Sn2WMoS8 (space group P3m1) was studied in optB88-vdW, where its formation energy equals -0.51 eV/atom.
Ag2ScInS4 (space group I-4) (+3.6% shear strain between [001] and [100]) was studied in mTASK, where its theoretical smallest direct gap equals 2.865 eV.
chalcopyrite zinc silicon nitride (+1% biaxial strain in the (110) plane) was studied in DFT-PBEsol, where its lowest optical phonon at the zone centre (negative if imaginary) equals 175.4 cm⁻¹, its mean electronic relative permittivity equals 5.298 and its long-wavelength refractive index (mean over directions) equals 2.302. When ZnSiN2 (Pna21) is measured, the refractive index is 2.179 (film, at 676.4 nm, in the basal plane, TE min guided mode, assumed to be n_x).
Within DFT-r2SCAN, LuZr2N3 (space group I4/mmm, no. 139) is found to have a density of 8.936 g/cm³, a mean distance to the nearest neighbour of 2.297 Å, a lattice constant a of 3.270 Å, a lattice constant c of 13.88 Å and a mean distance from the Lu site to its 6 nearest neighbours of 2.318 Å.
Zn2In3 (space group P-3m1, no. 164) was studied in DFT-HSE06, where its volume equals 23.4 Å³/atom.
Within DFT-HSE06, Mg2Pb4S5Se (space group Pmm2, no. 25) is found to have a theoretical band gap of 1.08 eV.
Within HSE06+D3, AuPS2 (space group Cm) (+1.6% uniaxial strain along [001]) is found to have a lowest optical phonon at the zone centre (negative if imaginary) of 93.29 cm⁻¹.
Within TM, LaCuAs2 (space group R-3m, no. 166) is found to have a volume of 20.4 Å³/atom.
Within DFT-PBEsol, In3Al2P4Sb (space group R3m) is found to have an elastic constant C13 of 37.34 GPa, an elastic constant C33 of 127.6 GPa, an elastic constant C44 of 29.30 GPa, a Poisson's ratio (Hill average) of 0.285, a Vickers hardness (empirical estimate) of 5.055 GPa and a longitudinal speed of sound in a polycrystal of 5.104 km/s.
BaSr2ZnTe4 (space group P2/m) was studied in rMS-RPBEl, where its volume equals 38.3 Å³/atom.
Within DFT-HSE06, Pb3SeO4I2 (space group Amm2, no. 38) is found to have a formation energy of -0.89 eV/atom.
Within PBEsol+DMFT, TiCu3 (space group Pm-3m, no. 221) is found to have a largest lasting moment of a d shell in the paramagnet of 0.793 μB, a largest instantaneous moment of a d shell of 1.792 μB and a mass enhancement of the quasiparticles of 1.451.
CsRb4AgO2Te (space group P4/mmm, no. 123) was studied in GAM, where its electron effective mass equals 0.48 m_e.
Within DFT-HSE06, Ba4SSe3 (space group R-3m, no. 166) is found to have a theoretical band gap of 2.85 eV.
Within DFT-PBEsol, Al6P2As3Sb (space group P3m1, no. 156) is found to have a hole mass (harmonic mean over directions) of 0.283 m_e, a shear modulus (Hill average) of 37.63 GPa, a Young's modulus (Hill average) of 96.17 GPa, an elastic constant C11 of 127.5 GPa and an elastic constant C12 of 49.51 GPa.
Within DFT-HSE06, CoPt2Cu (space group P4/mmm, no. 123) is found to have a theoretical band gap of 0.00 eV.
BeAl2SiN4 (space group I-42m, no. 121) was studied in PET-OMAD-S (machine-learned potential) (remark: without LO-TO splitting), where its highest zone-center phonon equals 797 cm-1.
Within DFT-PBEsol, LaCuIn3 (space group I4mm) is found to have a bulk modulus of 72 GPa.
BePbSb2 (space group I-42d, no. 122) (+2% biaxial strain in the (100) plane) was studied in DFT-HSE06, where its volume equals 29.6 Å³/atom.
Ta2Sn (space group I4/mmm, no. 139) was studied in optB88-vdW (remark: without LO-TO splitting), where its highest zone-center phonon equals 189 cm-1.
Ba5Se4Te (space group I4/m, no. 87) (on the lattice of Sr5Se4Te) was studied in DFT-PBEsol (remark: without LO-TO splitting), where its highest zone-center phonon equals 180 cm-1.
Within PET-OMat-S (machine-learned potential), GaAl2BSb4 (space group R3m) is found to have a shear modulus (Hill average) of 30.05 GPa, a Young's modulus (Hill average) of 75.94 GPa, an elastic constant C11 of 93.21 GPa, an elastic constant C12 of 32.90 GPa, an elastic constant C13 of 29.33 GPa and an elastic constant C33 of 113.4 GPa.
BaTiMnAs2O (space group Pmmm, no. 47) was studied in DFT-PBEsol, where its magnetic moment equals 0.48 μB/atom.
TiW2NbC4 (space group Pmm2) was studied in DFT (LDA), where its formation energy equals -0.38 eV/atom.